Calculated properties

Within HSE06 on r2SCAN geometries, an O atom (of a hydroxyl; neighbours Zn at 1.98 Å (which has 4 O), Zn at 2.03 Å (4 O), In at 2.31 Å (4 O); H at 1.000 Å; 1.0 Å from the defect) at interstitial H (charge -1; as a hydroxyl; nearest metals Zn at 2.5 Å, Ga at 2.6 Å, Zn at 2.6 Å, Ga at 2.8 Å and In at 2.8 Å) in non-crystalline InGaZnO<sub>4</sub> formed by cooling at 270 kelvin per picosecond (remark: such values missed their lab check; a learned potential made the glass; it may ionize in a larger cell; metals trap two of the electrons, and in HSE06 such forms are almost never as stable as charge +1) is found to have a ¹⁷O NMR quadrupolar coupling parameter C_Q of -4.04 MHz and an EFG asymmetry parameter η of 0.83.